Calculated properties

r2SCAN+rVV10 predicts that a film of cubic Al(100) on cubic ZrCoBi(100) has a minimum interfacial distance of 2.37 Å and an interfacial dipole of 0.755 eV.

Experiment gives HfO2 (Fm-3m) a density of 10.3 g/cm³ (fluorite, high-temperature phase). Experiment gives HfO2 (monoclinic, P21/c) a cohesive energy of 7.6959 eV per atom (0 K). r2SCAN predicts that cubic hafnium(IV) oxide has a calculated density of 10.80 g/cm³, a decomposition energy ΔEd (compound minus competing phases) of 81 meV atom⁻¹ and a cohesive energy of 7.74 eV per atom.

r2SCAN gives the Er₃Si₅/GaP(110) metal-semiconductor junction an interface energy per unit area of -0.165 J/m2.

r2SCAN+rVV10 gives Fm-3m NaCl(100) on I4/mmm La2O2Te(102) a work of separation (WoS) of 0.627 J/m2, a minimum interfacial distance of 2.34 Å and an interfacial dipole of 0.190 eV.